Formula; Symmetry; System; Functional; Density of states within about 0.4 eV of the Fermi level [states/eV per atom]
Pd5AuAl6; P2/m; neutral aluminum vacancy defect (next to 6 Al, 2 Au and 6 Pd), 24-atom simulation cell; DFT (PBEsol); 0.327